Calculated properties

Formula & Symmetry & Case & Theory & Remark & Result \\
\hline
Ag$_{2}$GeTe$_{3}$(010) slab & #36 & 3.8 Å film & r2SCAN+D3(BJ)-ATM & - & IP 5.17 eV \\
BeTl$_{2}$SiTe$_{4}$ & #121 & - & HSE & - & calculated E$_{gap}$ 0.82 eV \\
FeCo$_{6}$Pd & #156 & - & HSE & doubtful: the run may have ended in a false, metastable or unconverged electronic or spin state & magnetization M 1.84 μ_B/atom \\
MoSTe & #59 & two-dimensional crystal, 2 layers & sX-LDA & - & IP 5.47 eV \\
Ti2Fe3Ge2 & R3m & neutral Ge interstitial, 28-atom cell & r²SCAN & - & average DOS within approximately ±0.4 eV of the Fermi level 0.482 states/eV per atom; spin polarization around the Fermi energy -26.11 %; net spin magnetic moment per cell 3.58 μB; maximum local spin moment 1.185 μB \\
SnSb$_{3}$ & #166 & - & HSE & - & calculated E$_{gap}$ 0.00 eV \\
Y2IrNi & P4/mmm & Ag substituting for Ni, 1 in 8 & GGA-PBEsol & - & a-axis length 4.788 Å; lattice parameter c 3.362 Å; mean dopant–neighbour distance over the 8 closest atoms 2.994 Å; atomic volume change ΔΩ/Ω$_{0}$ 1.146 % \\
ZrSn2Se6 & P-31m & sheet, 1 layer & r²SCAN & - & CBM depth below vacuum 5.78 eV \\